Simulation summary

amorphous HfO2 with 6.7 OH per nm², F atom (bonded to Xe, and to Hf of the surface) of intact adsorbed XeF2, coverage 0.84 per nm² | r2SCAN ΔSCF on r2SCAN+rVV10 geometries (remark: its lab check passed, but had no case like this; one small patch, and a learned potential made the glass; at best metastable, as a reacted form is lower; less sure, as electrons probably drifted into a level that the hole pulls down) | core-level F 1s binding energy (from the vacuum level of the adsorbate-free surface, calibrated to one measured line) 690.25 eV
pristine ruthenium (0001) substrate, F atom (bonded to 3 Ru of the surface; one of 2 alike) of reacted XeF2 (split into Xe (on Ru) and 2 × F (on Ru)), adsorbate coverage of 0.99 per nm² | RPBE ΔSCF on r2SCAN+rVV10 geometries (remark: its lab check passed, but had no case like this; other products may be lower) | core-level F 1s binding energy (from the Fermi level, calibrated to one measured line) 683.17 eV
OH-terminated amorphous Al2O3 (7.2 OH nm⁻²), F atom (bonded to Al of the surface; accepting an H bond from O) of reacted F2 (split into 2 × F (on Al)), adsorbate coverage of 0.90 per nm² | HSE06 ΔSCF on r2SCAN+rVV10 geometries (remark: its lab check passed, but had no case like this; one small patch, and a learned potential made the glass; the surface is metastable, as it has a lower form; other products may be lower) | core-level F 1s binding energy (from the vacuum level of the adsorbate-free surface, calibrated to one measured line) 691.17 eV
silanol-terminated SiO2 (α-cristobalite, (101) face) with 4.9 single ≡Si–OH sites per nm², F atom (bonded to Ta; F-Ta 1.84 Å) of intact adsorbed TaF5, adsorbate coverage of 0.61 per nm² | PBEsol ΔSCF on r2SCAN+rVV10 geometries (remark: its lab check passed, but had no case like this) | core-level F 1s binding energy (from the vacuum level of the adsorbate-free surface, calibrated to one measured line) 692.23 eV
(111)-oriented TiN with O on every N site of the next growth layer and H attached to one of every three such O atoms, F atom (in HF, which has no bond to the surface; bonded to H; donating an H bond to O) of reacted hexafluorobutadiene (split into C4HF5 (with H from the slab, with no bond to the surface) and HF (with H from the slab, with no bond to the surface)), adsorbate coverage of 1.08 per nm² | r2SCAN ΔSCF on r2SCAN+rVV10 geometries (remark: its lab check passed, but had no case like this; an idealized termination; other products may be lower) | core-level F 1s binding energy (from the Fermi level, calibrated to one measured line) 685.41 eV
(111)-oriented CoSi2 with a bare surface ending in the atomic planes Si, Co, Si, F atom (bonded to Ti; F-Ti 1.76 Å) of intact adsorbed TiF4, adsorbate coverage of 0.91 per nm² | RPBE ΔSCF on r2SCAN+rVV10 geometries (remark: its lab check passed, but had no case like this) | core-level F 1s binding energy (from the Fermi level, calibrated to one measured line) 684.48 eV
a-Si3N4 with 4.3 NH2 sites and 4.3 NH sites per nm² of surface, F atom (bonded to B; one of 3 alike) of intact adsorbed BF3, adsorbate coverage of 0.86 per nm² | r2SCAN ΔSCF on r2SCAN+rVV10 geometries (remark: its lab check passed, but had no case like this; one small patch, and a learned potential made the glass; the surface is metastable, as it has a lower form) | core-level F 1s binding energy (from the vacuum level of the adsorbate-free surface, calibrated to one measured line) 690.10 eV
pristine rhodium (111) substrate, F atom (bonded to N; one of 3 alike) of intact adsorbed NF3, adsorbate coverage of 1.01 per nm² | r2SCAN ΔSCF on r2SCAN+rVV10 geometries (remark: its lab check passed, but had no case like this; at best metastable, as a reacted form is lower) | core-level F 1s binding energy (from the Fermi level, calibrated to one measured line) 685.54 eV